{"formula": "(001)-oriented orthorhombic WMo2 surface", "sg": "Fmmm, no. 69", "case": "6.7 Å film", "xc": "PET-MAD-S 1.6 (machine-learned potential)", "surface energy [J/m²]": 3.01}
{"formula": "(11-20)-oriented trigonal KPtS6I surface", "sg": "P312, no. 149", "case": "9.2 Å film", "xc": "PET-MAD-S 1.6 (machine-learned potential)", "surface energy [J/m²]": 0.10}
{"formula": "MgZnO2", "sg": "R-3m", "case": "(11-20) surface, 7.6 Å film", "xc": "CHGNet 0.3.0+D3(BJ) (machine-learned potential)", "surface energy [J/m²]": 1.95}
{"formula": "HfZrCO", "sg": "R3m", "case": "(11-20) surface, 6.5 Å film", "xc": "DFT (PBEsol)", "surface energy [J/m²]": 2.88}
{"formula": "(11-20)-oriented trigonal Sn2GeSeTe2 surface", "sg": "P3m1, no. 156", "case": "8.5 Å film", "xc": "MACE-MPA-0 (machine-learned potential)", "surface energy [J/m²]": 0.19}
{"formula": "β-HgS", "sg": "F-43m", "case": "(110) surface, 10.4 Å film", "xc": "DFT (PBE)", "surface energy [J/m²]": 0.18}
{"formula": "MgCd2Te3", "sg": "P3m1", "case": "(11-20) surface, 4.6 Å film", "xc": "DFT (PBE)", "surface energy [J/m²]": 0.20}
{"formula": "(100)-oriented tetragonal LaIrSi3 surface", "sg": "I4mm, no. 107", "case": "8.5 Å film", "xc": "PET-OMat-S (machine-learned potential)", "surface energy [J/m²]": 1.20}
{"formula": "(010)-oriented orthorhombic Hf2Ti2CN surface", "sg": "Cmmm, no. 65", "case": "7.6 Å film", "xc": "DFT (PBE)", "surface energy [J/m²]": 2.43}
{"formula": "(11-20)-oriented trigonal GaAl2P3 surface", "sg": "P3m1, no. 156", "case": "3.9 Å film", "xc": "DFT (r2SCAN)", "surface energy [J/m²]": 0.79}
{"formula": "(001)-oriented tetragonal InGaBi2 surface", "sg": "P-4m2, no. 115", "case": "19.1 Å film", "xc": "DFT (PBEsol)", "surface energy [J/m²]": 0.29}
{"formula": "(11-20)-oriented trigonal NiTeSe surface", "sg": "P3m1, no. 156", "case": "7.5 Å film", "xc": "WC", "remark": "doubtful: it includes the strain energy of another functional's geometry", "surface energy [J/m²]": 0.74}
{"formula": "(110)-oriented cubic Cs2AgGaF6 surface", "sg": "Fm-3m, no. 225", "case": "12.7 Å film", "xc": "CHGNet 0.3.0 (machine-learned potential)", "surface energy [J/m²]": 0.23}
{"formula": "(001)-oriented orthorhombic Ru2Si surface", "sg": "Pnma, no. 62", "case": "7.4 Å film", "xc": "DFT (PBE)", "remark": "doubtful: it includes the strain energy of another functional's geometry", "surface energy [J/m²]": 2.47}
{"formula": "(110)-oriented Heusler LiAg2Sn surface", "case": "4.6 Å film", "xc": "DFT (PBEsol)", "surface energy [J/m²]": 0.72}
{"formula": "(001)-oriented tetragonal cesium perrhenate surface", "sg": "I4_1/amd, no. 141", "case": "14.7 Å film", "xc": "DFT (LDA)", "remark": "doubtful: it includes the strain energy of another functional's geometry", "surface energy [J/m²]": 0.19}
{"formula": "(010)-oriented orthorhombic VWSi4 surface", "sg": "Cmmm, no. 65", "case": "7.8 Å film", "xc": "r²SCAN+rVV10", "remark": "doubtful: it includes the strain energy of another functional's geometry", "surface energy [J/m²]": 2.68}
{"formula": "Pt2Mo-type MoNi2", "sg": "Immm", "case": "(110) surface, 4.2 Å film", "xc": "DFT (PBEsol)", "surface energy [J/m²]": 2.46}
{"formula": "TiW", "sg": "Cmmm", "case": "(010) surface, 9.1 Å film", "xc": "PET-OMAD-S (machine-learned potential)", "surface energy [J/m²]": 2.40}
{"formula": "CsCl-type CoSi", "sg": "Pm-3m", "case": "(110) surface, 5.9 Å film", "xc": "PET-OMat-S (machine-learned potential)", "surface energy [J/m²]": 0.85}
{"formula": "(11-20)-oriented rhombohedral CoNiSi4 surface", "sg": "R-3m, no. 166", "case": "5.7 Å film", "xc": "DFT (LDA)", "surface energy [J/m²]": 1.98}
{"formula": "orthorhombic Cd2SnO4 (cadmium stannate)", "sg": "Pbam, no. 55", "case": "(010) surface, 5.0 Å film", "xc": "DFT (PBE)", "remark": "doubtful: it includes the strain energy of another functional's geometry", "surface energy [J/m²]": 0.86}
{"formula": "corundum-type In2O3", "sg": "R-3c", "case": "(0001) surface, 4.9 Å film", "xc": "DFT (PBE)", "surface energy [J/m²]": 1.06}
{"formula": "trigonal MgSiN2 (magnesium silicon nitride)", "sg": "P3m1, no. 156", "case": "(11-20) surface, 9.3 Å film", "xc": "PBEsol+D3", "remark": "doubtful: it includes the strain energy of another functional's geometry", "surface energy [J/m²]": 1.25}
{"formula": "Mo3Al", "sg": "Immm", "case": "(010) surface, 6.6 Å film", "xc": "DFT (PBE)", "surface energy [J/m²]": 2.42}
{"formula": "Al", "sg": "Fm-3m", "case": "(110) surface, 7.1 Å film", "xc": "DFT (LDA)", "remark": "doubtful: it includes the strain energy of another functional's geometry", "surface energy [J/m²]": 1.13, "experiment": "Al (fcc, Fm-3m): mean surface energy = 1.14 J/m²"}
{"formula": "(110)-oriented tetragonal MnFeNi2 surface", "sg": "P4/mmm, no. 123", "case": "7.4 Å film", "xc": "DFT (PBEsol)", "remark": "doubtful: it includes the strain energy of another functional's geometry", "surface energy [J/m²]": 2.69}
{"formula": "(100)-oriented manganese aluminum boride MAB phase surface", "case": "7.2 Å film", "xc": "SevenNet-0 (machine-learned potential)", "surface energy [J/m²]": 2.50}
{"formula": "(11-20)-oriented hexagonal Ca3S2Se surface", "sg": "P-6m2, no. 187", "case": "10.0 Å film", "xc": "DFT (r2SCAN)", "surface energy [J/m²]": 0.87}
{"formula": "(010)-oriented orthorhombic SnSiO4 surface", "sg": "Cmmm, no. 65", "case": "12.9 Å film", "xc": "r²SCAN+D3(BJ)", "remark": "doubtful: it includes the strain energy of another functional's geometry", "surface energy [J/m²]": 1.65}
{"formula": "(010)-oriented orthorhombic Cd2ZnSeTe2 surface", "sg": "Imm2, no. 44", "case": "4.3 Å film", "xc": "DFT (LDA)", "surface energy [J/m²]": 0.35}
{"formula": "hexagonal HfN (hafnium nitride)", "sg": "P6_3/mmc, no. 194", "case": "(10-10) surface, 8.2 Å film", "xc": "PET-OMAD-S (machine-learned potential)", "surface energy [J/m²]": 2.04}